Simulation summary

Task: estimate the RPBE result for a lone Cu adatom on 3% biaxially compressed Co(0001).
Answer: distance to the nearest Co atom (at the easiest hop's saddle) 2.37 Å, height above the clean surface's outermost atom (at the easiest hop's saddle) 1.98 Å, Bader charge (at the easiest hop's saddle) 0.04 e and magnitude of its Hirshfeld spin moment (at the easiest hop's saddle) 0.07 μB